compound & space group & system & functional & remark & result \\
\hline
(001)-oriented tetragonal ZrGeO₄ surface & I4₁/a & 7.9-Å-thick slab & PBEsol & - & mean distance to the nearest neighbour 1.833 Å; distance between the film's outermost nuclei 7.039 Å; shortest distance between two atoms 1.780 Å \\
Sn2Si3C4Ge & R3m & (11-20) surface, 6.8 Å film & PBEsol & - & mean distance to the nearest neighbour 1.980 Å; distance between the film's outermost nuclei 6.692 Å; shortest distance between two atoms 1.800 Å \\
(100)-oriented tetragonal Al₄CuIr surface & I422 & 12.1-Å-thick slab & PBEsol & - & mean distance to the nearest neighbour 2.490 Å; distance between the film's outermost nuclei 10.80 Å; shortest distance between two atoms 2.437 Å \\
In2PSb & P3m1 & (11-20) surface, 8.9 Å film & PBE & - & mean distance to the nearest neighbour 2.627 Å; distance between the film's outermost nuclei 7.735 Å; shortest distance between two atoms 2.530 Å \\
(110)-oriented rock-salt ScN surface & - & 12.7-Å-thick slab & PBEsol & - & mean distance to the nearest neighbour 2.136 Å; distance between the film's outermost nuclei 10.85 Å; shortest distance between two atoms 2.091 Å \\
(010)-oriented orthorhombic PdPtGeSi surface & Pmc2₁ & 12.3-Å-thick slab & PBE & - & mean distance to the nearest neighbour 2.431 Å; distance between the film's outermost nuclei 10.98 Å; shortest distance between two atoms 2.339 Å \\
PbWS4 & I41/a & (001) surface, 15.5 Å film & PBEsol & - & mean distance to the nearest neighbour 2.310 Å; distance between the film's outermost nuclei 14.14 Å; shortest distance between two atoms 2.183 Å \\
(110)-oriented orthorhombic TiZrSi₄ surface & F222 & 4.3-Å-thick slab & PBE & - & mean distance to the nearest neighbour 2.476 Å; distance between the film's outermost nuclei 3.074 Å; shortest distance between two atoms 2.400 Å \\
Zn5S4Se & Cm & (010) surface, 3.8 Å film & PBEsol & - & mean distance to the nearest neighbour 2.254 Å; distance between the film's outermost nuclei 2.687 Å; shortest distance between two atoms 2.238 Å \\
(001)-oriented MnP-type IrSi surface & - & 9.5-Å-thick slab & PBE & - & mean distance to the nearest neighbour 2.397 Å; distance between the film's outermost nuclei 8.264 Å; shortest distance between two atoms 2.387 Å \\
(110)-oriented cubic PtZrSi surface & F-43m & 6.5-Å-thick slab & PBE & - & mean distance to the nearest neighbour 2.553 Å; distance between the film's outermost nuclei 4.461 Å; shortest distance between two atoms 2.471 Å \\
Hg₃Li & - & (0001) film, ~7 Å thick, outermost Hg replaced by Cu & PBEsol & - & mean distance to the nearest neighbour 2.531 Å; height between the outermost atoms 4.378 Å; distance from a replaced site to the nearest atom of the rest of the film 2.351 Å \\
SnGe₃S₅Se₃ & - & sheet & PBEsol & - & mean distance to the nearest neighbour 2.458 Å; height between the outermost atoms 3.253 Å; lattice constant a 3.525 Å; lattice constant b 12.19 Å; mean distance from Sn to its 6 nearest neighbours 2.585 Å; mean distance from Ge to its 6 nearest neighbours 2.474 Å \\
(100)-oriented tetragonal ErCsSe₄ surface & P4/nbm & 6.1-Å-thick slab & PBEsol & not the ground state & mean distance to the nearest neighbour 2.665 Å; distance between the film's outermost nuclei 4.954 Å; shortest distance between two atoms 2.390 Å \\
(101)-oriented tetragonal Mn₂CsP₂ surface & I4/mmm & 10.9-Å-thick slab & PBEsol & - & mean distance to the nearest neighbour 2.471 Å; distance between the film's outermost nuclei 9.633 Å; shortest distance between two atoms 2.189 Å \\
Pb5Se2Te3 & C2/m & (010) surface, 9.5 Å film & PBEsol & - & mean distance to the nearest neighbour 3.037 Å; distance between the film's outermost nuclei 6.346 Å; shortest distance between two atoms 2.920 Å \\